Q: What does ωB97M(2) with measured sublimation enthalpies and rev-vdW-DF2's formation energy of the solid give for the reaction NiCp(NO)(g) + 2 SiH3N(CH3)2(g) → NiSi2(s) + 2 CH3NCH2(g) + 3/2 C2H2(g) + HCN(g) + CO(g) + 9/2 H2(g) (remark: the same calculation in ωB97M-V missed its lab check)?
A: The enthalpy change of the reaction at 298 K is 4.23 eV.

Task: estimate the r²SCAN ΔSCF on HSE06 geometries result for an O atom (bonded to 2 Si at 1.61 to 1.68 Å with an angle of 119°; 3.1 Å from the defect's centre; 0.4 Å into the amorphous SiO2 from the interface) at a Ge dangling bond (backed by two Si and one Ge) (charge -1; 0.9 Å into the Si0.25Ge0.75 from the interface) in a stack of SiO2/relaxed Si0.25Ge0.75(001) (remark: atoms' shifts narrowly missed their lab check; one small model of the interface; the alloy is an ordered stand-in).
Answer: O 1s core-level shift (CLS) referenced to the same atom in the defect-free cell -0.55 eV

Q: What does rev-vdW-DF2 give for an ordered monolayer of the aminosilane C6H17NSi (O-H* + R-SiMe2(NMe2) → O-SiMe2R* + HNMe2, R = ethyl) on OH-saturated 4H-SiC(0001), each outermost Si carrying one OH (2.04 molecules per nm², 1 per cell) (remark: this kind of calculation missed its lab check; on the hexagonally stacked one of this polytype's two terraces; such changes were mostly too negative; the uncoated slab has two close forms, which differ in work function)?
A: The ΔWF upon coating (vacuum-level offset, band bending not included) is 0.03 eV.

Task: estimate the LDA result for O-deficient, K-doped monoclinic Hf0.5Zr0.5O2 (P21/c), 6.25% of cation sites holding K and 4.69% of O sites empty for charge neutrality (stress-free, one quasi-random Hf15Zr15K2O61 cell) (remark: not checked against measurements).
Answer: orientationally averaged ε∞ 4.96

Q: What does r²SCAN on HSE06 geometries give for Ge on Zr's site next to Sr on Zr's site in monoclinic ZrO2 (space group P21/c) (charge -1, spin 1/2, about C1 symmetry, nucleus: Zr with 7 O at 2.07 to 2.21 Å, 2.16 Å from the atom with the most spin) (remark: this charge is never the stable one; the sign means little, as η is near 1)?
A: The quadrupole interaction constant eQV_zz/h for zirconium-91 is -23.8 MHz.

Q: What does harmonic transition-state theory on optB88-vdW//rev-vdW-DF2 give for the dissociation HfBr* → Hf* + Br* on Hf/N-terminated HfN(100) (remark: the same calculation in rev-vdW-DF2 missed its lab check on barriers)?
A: The log10 of the forward rate coefficient in s⁻¹ at 200 °C is 6.2, the log10 of the forward rate coefficient in s⁻¹ at 300 °C is 7.3, the log10 of the forward rate coefficient in s⁻¹ at 400 °C is 8.1 and the lg(k_rev/s⁻¹) at 300 °C, site-normalised, unit coverages is 11.4.

Task: estimate the HSE06 result for an O-vacancy defect near the HfO2(100) (orthorhombic)/SiO2 (amorphous) interface (2.1 Å into the amorphous SiO2 from interface 2, at a site bonded to 2 Si) (remark: one site in one model; a metastable level; this method missed its lab check).
Answer: (+1/0) charge transition level above the VBM of orthorhombic HfO2 0.56 eV, (+1/0) transition level below the conduction band minimum of orthorhombic HfO2 5.47 eV, Et − Ev (+1/0), a-SiO2 1.02 eV and (+1/0) charge transition level below the CBM of amorphous SiO2 6.45 eV

Task: estimate the r²SCAN result for an O atom (bonded to 3 In and 1 Ga; 1.80 Å from the defect) at interstitial H (charge +1; as a hydroxyl; nearest metals Ga at 2.5 Å, In at 2.6 Å, In at 2.7 Å, In at 2.8 Å and In at 2.8 Å) in In-Ga-Zn oxide (amorphous, 3:2:1 metal atomic ratio) (remark: not checked against measurements; a learned potential made the glass; without the cell's charged background, about 0.2 eV higher per unit of positive charge; with the core hole its sign may differ).
Answer: O 1s BE shift (initial state only) vs. mean O BE of the defect-free film 0.19 eV and ΔEB(O 1s, initial state) with respect to the same site in the defect-free cell 0.42 eV